First-principles data

orthorhombic Ba3In2GeSi (Imm2) by DFT (r2SCAN) → reflectance at 450 nm 46 %, reflectance at 550 nm 43 %, reflectance at 633 nm 42 %, reflectance at 650 nm 43 %
monoclinic Y2Ru2Zn2C (C2/m) by DFT (r2SCAN) → G 51.2 GPa, Young's modulus (Y) 134 GPa, transverse contraction ratio 0.31, theoretical density 7.18 g/cm3, incompressibility K 114 GPa, universal elastic anisotropy (A_U) 0.94
orthorhombic Sr3FeN3 (Cmcm) by hybrid DFT (HSE06) → calculated band gap 1.4 eV
orthorhombic ZrWMo (Imma) by DFT (r2SCAN) → G 76.3 GPa, Young's modulus (Y) 204 GPa, transverse contraction ratio 0.34, theoretical density 11.2 g/cm3, incompressibility K 210 GPa, universal elastic anisotropy (A_U) 0.07
monoclinic Cu7Mn11O24 (C2/m) by r2SCAN+U → average Bader volume of Cu 11.9 Å3, average Bader volume of Mn 7.3 Å3, average Bader volume of O 11.4 Å3
Pt4Cu3Si (I4/mmm) by DFT (r2SCAN) (remark: metallic, and in good metals electrons carry most of the heat) → bulk-to-shear modulus ratio 3.26, v_l 4.49 km s⁻¹, transverse acoustic velocity 2.09 km s⁻¹, mean acoustic wave velocity 2.36 km s⁻¹, T_D 295 K, minimum lattice thermal conductivity κ_min 0.85 W/mK
monoclinic Ag2NiMnO4 (P2/m) by r2SCAN+U → Ag 4d electron count per atom (filled states) 9.7, occupied Ag 4d band center relative to the valence band maximum -3.83 eV, Ni 3d electron count per atom (filled states) 8.2, occupied Ni 3d band center relative to the valence band maximum -2.92 eV, Mn 3d electron count per atom (filled states) 4.8, occupied Mn 3d band center relative to the valence band maximum -4.94 eV
monoclinic Sr2Np2O7 (P21/m) by DFT (r2SCAN) → splitting between the top valence band and the next same-spin band 0.11 eV